ZrHfO4 (space group P21, monoclinic), Ta_{Hf}, chemically ordered alloy; DD-RSH-CAM; r_min(Ta–O), charge state q = -2: 2.05 Å; Ta displacement from the ideal lattice site, charge state -2: 0.48 Å; r_min(Ta–O), charge state q = -3: 1.98 Å; Ta displacement from the ideal lattice site, charge state -3: 0.59 Å